Calculated properties

Task: estimate the DFT-LDA result for K2BaTe2 [P-3m1] (compare: mixture).
Answer: DFT-LDA atomic volume 40.12 Å³/atom and LDA-calculated formation enthalpy ΔH_f at 0 K -1.308 eV atom⁻¹

Q: What does r2SCAN+U give for SrMn(CO3)2 [P21/m]?
A: The maximum local moment m_max is 4.28 μ_B, the volume magnetization μ_0M is 0.00 T and the magnetic energy difference ΔE = E_other − E_FM (lowest-energy other order) is -6 meV per magnetic atom.

Task: estimate the r2SCAN meta-GGA result for Na2FeAlMo2O10 [P-6m2].
Answer: shear elastic modulus 29 GPa and Young modulus 77 GPa

Q: What does r2SCAN+U give for Cd4NiO5 [R-3m]?
A: The bulk modulus K is 158 GPa.

Task: estimate the G0W0 from r2SCAN result for Rb3AsSe4 [Pnma] (start: r²SCAN).
Answer: minimum direct band gap E_g (G0W0 on r2SCAN) 3.21 eV and G₀W₀/r²SCAN gap difference E_g(direct) − E_g(fundamental) 0.00 eV

Q: What does r2SCAN meta-GGA give for a (110)-oriented surface of Li8Au [I4/mmm]?
A: The work function φ is 3.2 eV.

Q: What does r2SCAN meta-GGA give for InZr2SiN5 [P21/m]?
A: The computed bandgap is 2.1 eV.

Task: estimate the HSE06 hybrid DFT result for Pr6CoBr10 [P-1] (remark: 4f levels left out).
Answer: computed bandgap 0.8 eV